DFT results

HSE06 on r2SCAN geometries gives a Ga atom (bonded to 4 O; 3.92 Å from the defect) at an O vacancy holding one H (charge +1; as H on metal; the missing O was bonded to 1 In, 1 Ga and 1 Zn; nearest metals Zn at 1.8 Å, Ga at 2.2 Å, In at 2.2 Å, Ga at 3.2 Å and Zn at 3.7 Å) in low-density a-InGaZnO<sub>4</sub> (ρ = 4.75 g/cm³) (remark: such values missed their lab check; a learned potential made the glass) a ⁷¹Ga NMR quadrupolar coupling parameter C_Q of 30.6 MHz.